DFT results

Task: estimate the PBEsol result for AuInFe4Se8 (gold indium iron selenide) (No. 216).
Answer: theoretical density 7.201 g cm⁻³, average nearest-neighbour interatomic distance 2.405 angstrom, lattice constant a 10.25 angstrom and mean distance between the iron site and the 6 closest atoms 2.391 angstrom

Q: What does PBEsol give for Li4SnH4 (I4/m)?
A: The theoretical density is 2.691 g cm⁻³, the lattice constant a is 7.012 angstrom and the mean distance between the tin site and the 4 closest atoms is 2.492 angstrom.

Q: What does PBE give for TaNb2TiCo8 intermetallic (No. 156)?
A: The theoretical density is 9.706 g cm⁻³, the average nearest-neighbour interatomic distance is 2.489 angstrom, the lattice constant a is 4.763 angstrom, the c-axis length is 7.715 angstrom and the mean distance between the titanium site and the 16 closest atoms is 2.809 angstrom.

Task: estimate the PBEsol result for D019 Ti3Ga (P63/mmc).
Answer: theoretical density 5.629 g cm⁻³, average nearest-neighbour interatomic distance 2.764 angstrom, lattice constant a 5.625 angstrom, c-axis length 4.593 angstrom and mean distance between the gallium site and the 12 closest atoms 2.803 angstrom
Experiment gives Ti3Ga (P63/mmc) a = 5.741 Å (D0_19 (Ni3Sn type)).

Q: What does r2SCAN give for KBiNb2O6 (potassium bismuth niobium oxide) (No. 225)?
A: The theoretical density is 6.731 g cm⁻³, the average nearest-neighbour interatomic distance is 2.181 angstrom, the lattice constant a is 8.057 angstrom and the mean distance between the niobium site and the 6 closest atoms is 2.014 angstrom.

Q: What does PBEsol give for InAu3 intermetallic (No. 225)?
A: The theoretical density is 16.28 g cm⁻³, the average nearest-neighbour interatomic distance is 2.859 angstrom, the lattice constant a is 6.604 angstrom and the mean distance between the gold site and the 8 closest atoms is 2.859 angstrom.

Q: What does LDA give for In2CS (P3m1)?
A: The theoretical density is 5.672 g cm⁻³, the average nearest-neighbour interatomic distance is 2.250 angstrom, the lattice constant a is 3.757 angstrom, the c-axis length is 6.556 angstrom and the average distance from the In site to its first coordination shell is 2.190 angstrom.

Task: estimate the PBE result for alpha-Ta.
Answer: theoretical density 16.48 g cm⁻³, average nearest-neighbour interatomic distance 2.872 angstrom, lattice constant a 3.316 angstrom and mean distance between the tantalum site and the 8 closest atoms 2.872 angstrom
When Ta (Im-3m) is measured, the density is 16.6 g/cm³ (cubic) and a = 3.303 Å (bcc, bulk).

Q: What does PBEsol give for K2TaNbO6 (R3m)?
A: The theoretical density is 5.841 g cm⁻³, the average nearest-neighbour interatomic distance is 2.109 angstrom, the lattice constant a is 5.646 angstrom, the c-axis length is 13.84 angstrom and the mean distance between the potassium site and the 6 closest atoms is 2.801 angstrom.

Q: What does PBE give for Ta4PBr (P4mm)?
A: The theoretical density is 11.66 g cm⁻³, the average nearest-neighbour interatomic distance is 2.732 angstrom, the lattice constant a is 3.348 angstrom and the mean distance between the phosphorus site and the 5 closest atoms is 2.576 angstrom.

Q: What does PBE give for Ru3Co5 (Pmm2)?
A: The theoretical density is 10.41 g cm⁻³, the average nearest-neighbour interatomic distance is 2.505 angstrom, the lattice constant a is 2.614 angstrom, the b lattice parameter is 4.111 angstrom, the c-axis length is 8.874 angstrom and the mean distance between the ruthenium site and the 8 closest atoms is 2.564 angstrom.

Q: What does PBE give for Pt3Hg3Mg2 intermetallic (No. 6)?
A: The theoretical density is 13.24 g cm⁻³, the average nearest-neighbour interatomic distance is 2.763 angstrom, the lattice constant a is 4.985 angstrom, the b lattice parameter is 4.546 angstrom, the c-axis length is 6.848 angstrom and the conventional-cell β is 93.15 degrees.

Task: estimate the PBEsol result for Al4PbSi (aluminum lead silicide) (No. 160).
Answer: theoretical density 4.635 g cm⁻³, average nearest-neighbour interatomic distance 2.666 angstrom, c-axis length 23.18 angstrom and average distance from the Al site to its first coordination shell 2.828 angstrom

Task: estimate the PBEsol result for Zr3Ti2Ge3 (P63/mcm).
Answer: theoretical density 6.913 g cm⁻³, average nearest-neighbour interatomic distance 2.706 angstrom, lattice constant a 7.815 angstrom, c-axis length 5.334 angstrom and mean distance between the zirconium site and the 15 closest atoms 3.139 angstrom

Q: What does PBEsol give for CaPbZrHfO6 (No. 82)?
A: The theoretical density is 7.646 g cm⁻³, the average nearest-neighbour interatomic distance is 2.165 angstrom, the lattice constant a is 5.667 angstrom, the c-axis length is 8.291 angstrom and the mean distance between the calcium site and the 8 closest atoms is 2.628 angstrom.

Task: estimate the PBE+D3(BJ) result for ZrW2MoS8 (zirconium tungsten molybdenum sulfide) (No. 187).
Answer: theoretical density 6.140 g cm⁻³, average nearest-neighbour interatomic distance 2.443 angstrom, lattice constant a 3.239 angstrom, c-axis length 24.15 angstrom and mean distance between the zirconium site and the 6 closest atoms 2.503 angstrom